At the DFT (r2SCAN) level, SrBe3O4 [P-62c] (plane: (0 0 1), along: 1 0 0) shows an ideal shear strength of 15.9 GPa and a shear strain corresponding to the ideal shear strength of 38 %.